Calculated properties

With RPBE//rev-vdW-DF2, we obtain for atomic Ru adsorbed on Ru(0001) precovered with 9.8 CO per nm² (1.02 nm² cell) (remark: the same calculation in rev-vdW-DF2 missed its lab check on clean surfaces) a formation energy against Ru(s) of 1.65 eV and a change in adsorption energy relative to the clean surface (positive = weaker binding) of 0.42 eV.
With PBEsol ΔSCF on r2SCAN+rVV10 geometries, we obtain for an Al atom (in AlCl2; bonded to 2 Cl, and to 3 N of the surface) of the adsorbed product of the step N-H* + AlCl3 → N-AlCl2* + HCl on β-Si3N4 (0001) with surface densities of 6.0 nm⁻² for NH2 and 6.0 nm⁻² for NH (0.67 nm⁻² coverage) (remark: not checked against measurements; the product may have lower forms) an Al 2p3/2 core-level shift with respect to Al bound to 3 Cl atoms in gaseous AlCl3 of -4.26 eV.
With ωB97X-D3(BJ), we obtain for gaseous RuF(CO)⁺ (triplet, cation of: carbonylfluororuthenium) (remark: a ground state's spin is unsure) a Ru–F separation of 1.804 Å, a Ru–C separation of 1.903 Å and an angle between the Ru–C and Ru–F bonds of 95 deg.
With r2SCAN, we obtain for one added water molecule (whole or as two hydroxyls) in amorphous In-Ga oxide (In:Ga = 1:1) (at a site beside a void where it rests at charge 0 as two hydroxyls, with O bonded to In at 2.15 Å, Ga at 2.19 Å, In at 2.34 Å, and O bonded to In at 2.21 Å, In at 2.29 Å, Fermi level at the conduction band minimum, against water vapour) (remark: a learned potential made the glass; not checked against measurements, and a related check on crystals missed; without dispersion; one site in one model) a formation energy of the defect in the 0 charge state of -1.22 eV.